[ωB97M-V/SMD//B3LYP-D4] wet-etch step in which aqueous OH⁻ cleaves the Si-Si bond of SiH₂-SiH₂ in the SiH₂(SiH₂)₄ ring representing amorphous silicon, associative attack at 1 molar etchant, with 3 more water molecules included explicitly (remark: this method missed its lab check): E_el(reactant complex) − E_el(separated reactants) = -38.2 kJ mol⁻¹, ΔE‡_el (separated reactants → TS1, Si-O bond formation) = -31.2 kJ mol⁻¹, ΔE_elec of the first intermediate (adduct) vs. separated reactants = -47.4 kJ mol⁻¹, E_elec of the Si–Si cleavage transition state TS2 relative to the sum of the isolated reactant energies = -12.8 kJ mol⁻¹, relative electronic energy of the second intermediate (bond cleaved, new group at the center, separated reactants set to zero) = -56.4 kJ mol⁻¹, electronic energy of the third saddle point (H transfer) relative to the separated-reactant limit = -31.1 kJ mol⁻¹